Calculated properties

Sr₂Cd₂SbAsF₂ (space group #51) (carriers: holes) was studied in HSE06, where its hole mass m_h along the lowest-mass direction with the HSE06 hybrid functional equals 0.31 m₀, its assured valence-band density of states effective mass at the HSE06 level equals 1.02 m₀, its hole Fermi surface complexity factor (HSE06) equals 3.8, its assured N_v*K* for holes (HSE06) equals 3.3 and its smallest HSE06 direct gap between the top two valence bands near the band edge equals 0.27 eV.